Computed values

Q: What does PBE0-D3(BJ) give for gaseous Ba(acnac)2 (acnac: 4-methylamino-3-penten-2-onato)?
A: The R(Ba-N), central atom-ligand is 2.631 Å, the R(Ba-O), central atom-ligand is 2.502 Å, the q(Ba) of the central atom, IAO is 1.86 e and the atoms-in-molecules (AIM) charge of the central Ba atom is 1.64 e.